First-principles data

BaLaAl4 (space group P6/mmm) by r²SCAN => mean atomic volume 28.6 Å^3/atom
Ru₃OsSi₂ (space group P4/mmm) by r²SCAN => formation energy from the elements -0.37 eV per atom
Si: silicon with 2 B added and 3 Si removed, in charge state −2, structure 3c2d42 by our DFT code (PBEsol) => energy relative to the starting structure -0.28 eV
PdBi2 (space group I4/mmm), (001) surface by r2SCAN+rVV10 => surface formation energy 0.37 J m-2
BaSc₂Rh₄ (space group P4/mmm) by r²SCAN => mean atomic volume 20.7 Å^3/atom
WIr₂ (space group Pnma) by LDA => mean atomic volume 14.2 Å^3/atom
NdRhGe₃ (space group I4mm) by r²SCAN (remark: 4f levels left out) => calculated band gap 0.00 eV
(0001)-oriented TiAsSeS surface (space group P3̄m1) by r²SCAN => VBM depth below vacuum 5.65 eV
La₂O₂(SO₄) (space group C2/c) by HSE06 => calculated minimum direct band gap 6.98 eV; vs experiment: band gap = 5.3 eV (monoclinic)
RbHS (space group P2₁/m) by r2SCAN+rVV10 => calculated band gap 3.65 eV
Zn₂Th₅As₂N₆ (space group R3̄m) by r²SCAN => mean atomic volume 18.6 Å^3/atom
NiBe₃Al₂ (space group R3̄m) by r²SCAN => magnetic moment 0.00 μB per atom
(001)-oriented CsLuO₂ surface (space group P2₁/m) by r²SCAN => E_vac − E_VBM (semilocal DFT) 1.50 eV, χ (semilocal DFT) -0.36 eV
Pb₅Bi₃Te₁₀ (space group P3̄m1) by r²SCAN => mass density 7.62 g/cm³, energy relative to the most stable decomposition products 35 meV atom⁻¹, E_coh 2.78 eV per atom, total DOS at the Fermi energy 0.25 per eV per atom
Ba3Rh7B6 (space group F222), (110) surface by r²SCAN => work function φ 2.35 eV
PbGeO₃ (space group R3̄), start: r²SCAN by GW (G₀W₀@r2SCAN) => calculated band gap 4.73 eV; vs experiment: PbGeO3 (phase not stated): optical gap = 3.94 eV (powder, nanostructure, flower-like microstructures of nanorods 100-300 nm wide, optical absorption edge)
Ca4Cu3Si3 (space group P21/m) by r²SCAN => magnetic moment 0.00 μB per atom
LuAlI4 (space group P2/c) by r²SCAN => formation energy from the elements -0.99 eV per atom
HgCd2F6 (space group I4/mmm) by r2SCAN+rVV10 => formation energy from the elements -2.23 eV per atom
HfO₂ with an O vacancy on a threefold site next to Y (Δμ(O) = −2 eV) by VASP (PBEsol, Makov-Payne) => thermal trap depth of the first electron 1.30 eV, structural relaxation energy associated with the first electron 1.02 eV, binding energy 0.765 eV
Li₂Al₂CO₂ (space group R3̄m) by r²SCAN => formation energy from the elements -1.71 eV per atom
LaRhBi (space group Pnma) by PBEsol => mass density 10.47 g/cm³, total DOS at the Fermi energy 1.01 per eV per atom
AgTi₂TaS₆ (space group P3̄1m) by r2SCAN+rVV10 => magnetic moment 0.00 μB per atom
KSnCl₃ (space group Pnma) by r2SCAN+rVV10 => mean atomic volume 27.5 Å^3/atom
B2 YIn by r²SCAN => mass density 6.39 g/cm³, energy relative to the most stable decomposition products 17 meV atom⁻¹, E_coh 3.86 eV per atom, total DOS at the Fermi energy 0.46 per eV per atom
La₂Co₈B₈H (space group P1̄), spin polarization neglected by r²SCAN => mass density 7.25 g/cm³, E_coh 5.44 eV per atom, total DOS at the Fermi energy 0.477 per eV per atom
PrOS (space group Cmce) by HSE06 => formation energy from the elements -2.66 eV per atom
gallium ejected from its lattice site in GaP under an applied strain of +0.2% by PBEsol with the dimer method => activation energy for return 0.369 eV
Cu₂Zn₄Si₂O₉ (space group Cmc2₁) by r²SCAN => formation energy from the elements -1.90 eV per atom
ZnSO4 (space group I-4) by r²SCAN => magnetic moment 0.00 μB per atom
Pt/Cu/Pd(111) at −2% strain by VASP (RPBE) => centre of gravity of the d band -2.00 eV, minimum energy change for swapping with a second-layer atom 0.48 eV, offset of OH above the linear scaling relation 0.56 eV, ORR overpotential 0.578 V, overpotential for H₂ evolution 0.02 V
TiP₂O₇ (space group P2₁) by r2SCAN+rVV10 => magnetic moment 0.00 μB per atom